crystal  functional  remark  result
NaAlF$_4$(010) (Cmcm)/TiO$_2$(101) (I4$_1$/amd)  r2SCAN+rVV10 with HSE06 band edges  -  valence band offset E$_v$(NaAlF$_4$) − E$_v$(TiO$_2$) -1.01 eV; conduction band offset E$_c$(NaAlF$_4$) − E$_c$(TiO$_2$) 4.69 eV
RbAu(110) (Pm$\bar{3}$m)/CdS(11$\bar{2}$0) (P6$_3$mc)  r2SCAN+rVV10 with HSE06 band edges  -  valence band offset E$_v$(RbAu) − E$_v$(CdS) 1.50 eV; conduction band offset E$_c$(RbAu) − E$_c$(CdS) -0.514 eV
MgI$_2$(0001) (P$\bar{3}$m1)/InSe(0001) (P$\bar{6}$m2)  r2SCAN+rVV10 with HSE06 band edges  -  valence band offset E$_v$(MgI$_2$) − E$_v$(InSe) -1.05 eV; conduction band offset E$_c$(MgI$_2$) − E$_c$(InSe) 1.99 eV
CdS(110) (F$\bar{4}$3m)/TlBiS$_2$(10$\bar{1}$4) (R$\bar{3}$m), coincidence cell 2  r2SCAN+rVV10 with HSE06 band edges  -  valence band offset E$_v$(CdS) − E$_v$(TlBiS$_2$) -1.05 eV; conduction band offset E$_c$(CdS) − E$_c$(TlBiS$_2$) 0.665 eV
GeO$_2$(10$\bar{1}$1) (P3$_1$21)/ScTaO$_4$(010) (P2/c)  r2SCAN+rVV10 with HSE06 band edges  -  valence band offset E$_v$(GeO$_2$) − E$_v$(ScTaO$_4$) -0.368 eV; conduction band offset E$_c$(GeO$_2$) − E$_c$(ScTaO$_4$) -0.729 eV
ZnO(10$\bar{1}$0) (P6$_3$mc)/Cu$_2$CdSiS$_4$(110) (Pmn2$_1$)  r2SCAN+rVV10 with HSE06 band edges  -  valence band offset E$_v$(ZnO) − E$_v$(Cu$_2$CdSiS$_4$) -1.32 eV; conduction band offset E$_c$(ZnO) − E$_c$(Cu$_2$CdSiS$_4$) -1.16 eV
GaSb(110) (F$\bar{4}$3m)/Dy$_2$O$_3$(110) (Ia$\bar{3}$)  r2SCAN+rVV10 with HSE06 band edges  4f levels left out  valence band offset E$_v$(GaSb) − E$_v$(Dy$_2$O$_3$) 2.64 eV; conduction band offset E$_c$(GaSb) − E$_c$(Dy$_2$O$_3$) -2.23 eV
BaSiO$_3$(001) (P2$_1$2$_1$2$_1$)/AlInP$_2$(001) (P$\bar{4}$m2) [zincblende (100)]  r2SCAN+rVV10 with HSE06 band edges  -  valence band offset E$_v$(BaSiO$_3$) − E$_v$(AlInP$_2$) -3.02 eV; conduction band offset E$_c$(BaSiO$_3$) − E$_c$(AlInP$_2$) 1.26 eV
P63/mmc BaAgP(10-12) on F-43m ZrCoBi(110)  r2SCAN+rVV10 with HSE06 band edges  -  valence band offset E$_v$(BaAgP) − E$_v$(ZrCoBi) 0.0513 eV; conduction band offset E$_c$(BaAgP) − E$_c$(ZrCoBi) -0.509 eV
CdS(10$\bar{1}$0) (P6$_3$mc)/Zn$_2$V$_2$O$_7$(111) (C2/m)  r2SCAN+rVV10 with HSE06 band edges  -  valence band offset E$_v$(CdS) − E$_v$(Zn$_2$V$_2$O$_7$) 2.06 eV; conduction band offset E$_c$(CdS) − E$_c$(Zn$_2$V$_2$O$_7$) 0.800 eV
TiO$_2$(100) (P4$_2$/mnm)/Te(10$\bar{1}$0) (P3$_1$21)  r2SCAN+rVV10 with HSE06 band edges  -  valence band offset E$_v$(TiO$_2$) − E$_v$(Te) -3.04 eV; conduction band offset E$_c$(TiO$_2$) − E$_c$(Te) -0.0747 eV
KCl(100) (Fm$\bar{3}$m)/LaP(100) (Fm$\bar{3}$m), coincidence cell 2  r2SCAN+rVV10 with HSE06 band edges  -  valence band offset E$_v$(KCl) − E$_v$(LaP) -3.75 eV; conduction band offset E$_c$(KCl) − E$_c$(LaP) 2.77 eV
BiNbO$_4$(010) (Pnna)/AlGaN$_2$(100) (Pmc2$_1$) [wurtzite (11-20)]  r2SCAN+rVV10 with HSE06 band edges  -  valence band offset E$_v$(BiNbO$_4$) − E$_v$(AlGaN$_2$) -1.64 eV; conduction band offset E$_c$(BiNbO$_4$) − E$_c$(AlGaN$_2$) -1.89 eV
KMgF$_3$(100) (Pm$\bar{3}$m)/InN(10$\bar{1}$0) (P6$_3$mc)  r2SCAN+rVV10 with HSE06 band edges  -  valence band offset E$_v$(KMgF$_3$) − E$_v$(InN) -4.20 eV; conduction band offset E$_c$(KMgF$_3$) − E$_c$(InN) 4.91 eV
CaF$_2$(110) (Fm$\bar{3}$m)/Y$_2$O$_3$(110) (Ia$\bar{3}$)  r2SCAN+rVV10 with HSE06 band edges  -  valence band offset E$_v$(CaF$_2$) − E$_v$(Y$_2$O$_3$) -2.95 eV; conduction band offset E$_c$(CaF$_2$) − E$_c$(Y$_2$O$_3$) 0.865 eV
MgTe$_2$(110) (Pa$\bar{3}$)/CsPbCl$_3$(110) (Pm$\bar{3}$m)  r2SCAN+rVV10 with HSE06 band edges  -  valence band offset E$_v$(MgTe$_2$) − E$_v$(CsPbCl$_3$) -0.0105 eV; conduction band offset E$_c$(MgTe$_2$) − E$_c$(CsPbCl$_3$) 0.180 eV